Computed values

With r2SCAN, we obtain for a Zn atom (neighbours O at 1.91, 1.92 and 2.09 Å; H at 1.67 Å; nearest metal Zn at 2.69 Å; 1.67 Å from the defect) at interstitial H (charge -1; as H on metal; nearest metals Zn at 1.7 Å, Zn at 1.7 Å, Zn at 2.5 Å, Zn at 2.7 Å and In at 3.0 Å) in amorphous multicomponent oxide with In, Ga and Zn cations in a mole ratio of 2:1:3 (remark: not checked against measurements; a learned potential made the glass; usually not the lowest form at this charge; includes a lasting rearrangement of the glass; without the cell's charged background, about 0.2 eV higher per unit of positive charge; with the core hole its sign may differ) an initial-state Zn 1s binding-energy shift (relative to its element's mean in the defect-free film) of 0.57 eV and an initial-state Zn 1s binding-energy shift (relative to the same atom without the defect) of 0.27 eV.
Calculations on a Zn atom (bonded to 4 O; 3.33 Å from the defect) at an O vacancy holding one H (charge -1; as H on metal; the missing O was bonded to 2 Ga and 1 Zn; nearest metals Ga at 1.4 Å, Ga at 1.6 Å, Zn at 1.7 Å, Zn at 3.2 Å and Zn at 3.3 Å) in amorphous Ga-Zn oxide (Ga:Zn = 1:5) with r2SCAN (remark: not checked against measurements; a learned potential made the glass; it may ionize in a larger cell; metals trap two of the electrons, and in HSE06 such forms are almost never as stable as charge +1; without the cell's charged background, about 0.2 eV higher per unit of positive charge; with the core hole its sign may differ) yield an initial-state Zn 1s binding-energy shift (relative to its element's mean in the defect-free film) of -0.41 eV and an initial-state Zn 1s binding-energy shift (relative to the same atom without the defect) of -0.02 eV.
With r2SCAN, we obtain for a Zn atom (bonded to 5 O; 3.86 Å from the defect) at an O vacancy holding one H (charge +1; as H on metal; the missing O was bonded to 4 Zn; nearest metals Zn at 1.9 Å, Zn at 2.0 Å, Zn at 2.1 Å, Zn at 2.1 Å and Zn at 3.5 Å) in non-crystalline In-Zn oxide of metal composition In:Zn = 1:5 (remark: not checked against measurements; a learned potential made the glass; without the cell's charged background, about 0.2 eV higher per unit of positive charge; with the core hole its sign may differ) an initial-state Zn 1s binding-energy shift (relative to its element's mean in the defect-free film) of -0.65 eV and an initial-state Zn 1s binding-energy shift (relative to the same atom without the defect) of -0.14 eV.